MACE-MPA-0 (machine-learned potential) predicts that Ba2NbSnO6 (space group P4/mmm, tetragonal) has a softest optical mode frequency at q = 0 (negative if unstable) of 72.46 cm⁻¹. HSE06 hybrid DFT gives MgLuAlO4 (space group Imma, orthorhombic) a ΔH_f of -3.09 eV atom⁻¹. HSE06 hybrid DFT predicts that Ta2MoIr (space group P4/mmm, tetragonal) has a θ_D from elastic constants of 309.9 K. rVV10 gives H2Ba2SOI2 (space group Cm) (on the lattice of H2Pb2SOI2) a softest optical mode frequency at q = 0 (negative if unstable) of -184.6 cm⁻¹. vdW-DF2 gives Zr2Co2BiSb (space group P-4m2, tetragonal) (1/1 SL) a harmonic mean of the directional hole effective masses of 1.395 m_e, a G_H of 54.97 GPa, a Young's modulus (Voigt–Reuss–Hill average) of 140.2 GPa, a Voigt-Reuss-Hill Poisson ratio ν_VRH of 0.275, a polycrystalline longitudinal sound velocity of 4.617 km s⁻¹ and a transverse elastic wave velocity in the polycrystal of 2.573 km s⁻¹. r2SCAN+rVV10 gives ZrHf2SSe5 (space group P3m1, trigonal) (pressurized to 1.5 GPa) a softest optical mode frequency at q = 0 (negative if unstable) of 22.66 cm⁻¹. HSE06 hybrid DFT predicts that MgSnO3 (space group Pnma) (on the lattice of CdSnO3) has a theoretical VBM–CBM gap of 3.14 eV. In the lab, MgSnO3 (phase not stated) shows an optical gap of 3.38 eV (film, direct allowed, spray-deposited from 1:1 Mg:Sn solution, annealed at 500 C, Tauc plot). SG4 gives Mg2CdSnS4 (space group R3m, rhombohedral) a volume of 19.5 Å³/atom.